Simulation summary

When the yttrium-magnesium pair (Y_Zr–Mg_Zr) in monoclinic zirconia (charge 0, spin 1/2, about C1 symmetry, nucleus: O with 1 O at 1.32 Å, 1 Mg at 2.30 Å and 1 Zr at 2.32 Å, with the most spin) is calculated with r²SCAN on HSE06 geometries (remark: in a test radical the isotropic part was over 25% off the all-electron value), the isotropic ¹⁷O hyperfine coupling a is -58.5 MHz and the axial ¹⁷O hyperfine coupling b (A∥ = a + 2b) is -75.2 MHz.
When Ca on Hf's site next to S on O's site in monoclinic HfO2 [P21/c] (charge +1, spin 1/2, on the O site with 3 Hf at a mean 2.08 Å, about C1 symmetry, nucleus: O with 4 Hf at 2.12 to 2.28 Å, 2.82 Å from the atom with the most spin) is calculated with HSE06 (remark: this charge is never the stable one), the isotropic ¹⁷O hyperfine coupling a is -4.43 MHz, the axial ¹⁷O hyperfine coupling b (A∥ = a + 2b) is -2.01 MHz, the quadrupole coupling eQVzz/h of ¹⁷O is -0.97 MHz, the field-gradient asymmetry η is 0.46, the net spin on the atom (in its Voronoi cell) is 0.012 electrons and the net s spin on the atom (in its PAW sphere) is 0.001 electrons.
We ran r²SCAN on HSE06 geometries on a manganese-on-aluminum substitution (Mn_Al) in sapphire (alumina) (charge +1, spin 3/2, about C3 symmetry, nucleus: O with 3 Al at 1.88 to 2.02 Å and 1 Mn at 1.92 Å, 1.92 Å from the atom with the most spin, mean of 3 alike) (remark: in a test radical the isotropic part was over 25% off the all-electron value) and found that its isotropic ¹⁷O hyperfine coupling a is -0.84 MHz and its axial ¹⁷O hyperfine coupling b (A∥ = a + 2b) is 2.14 MHz.
We ran HSE06 on the scandium-lanthanum pair (Sc_Hf–La_Zr) in HZO (HfZrO4) [#7] (polar orthorhombic phase, Hf and Zr in alternate (001) planes, charge -1, spin 1/2, about C1 symmetry, nucleus: O with 1 O at 2.09 Å, 1 Hf at 2.16 Å, 2 Zr at 2.18 to 2.23 Å and 1 Sc at 2.40 Å, 2.09 Å from the atom with the most spin) (remark: this charge is never the stable one) and found that its isotropic ¹⁷O hyperfine coupling a is -76.1 MHz, its axial ¹⁷O hyperfine coupling b (A∥ = a + 2b) is -63.5 MHz, its quadrupole coupling eQVzz/h of ¹⁷O is -6.03 MHz, its field-gradient asymmetry η is 0.31, its net spin on the atom (in its Voronoi cell) is 0.388 electrons and its net s spin on the atom (in its PAW sphere) is 0.012 electrons.